ZnVO(PO4) (space group C2/c)
functional: r2SCAN+U
net magnetic moment μ: 0.0 Bohr magnetons per atom

C11H14Cl2F4N2OOs (space group P-1)
functional: r2SCAN+rVV10
net magnetic moment μ: 0.1 Bohr magnetons per atom

Mn2AlO6 (space group P-31m)
functional: r2SCAN+U
net magnetic moment μ: 0.6 Bohr magnetons per atom

C22H28MnN4O6 (space group P-1)
functional: r2SCAN+rVV10
net magnetic moment μ: 0.1 Bohr magnetons per atom

TlPb2CeBr8 (space group P2/m)
functional: r2SCAN+U
net magnetic moment μ: 0.1 Bohr magnetons per atom

FeZnSb6 (space group C2/m)
functional: r2SCAN+rVV10
net magnetic moment μ: 0.0 Bohr magnetons per atom

Y6NpO12 (space group R-3)
functional: r²SCAN
net magnetic moment μ: 0.1 Bohr magnetons per atom

Gd4C2Cl3 (space group Pnma)
functional: r²SCAN
net magnetic moment μ: 0.0 Bohr magnetons per atom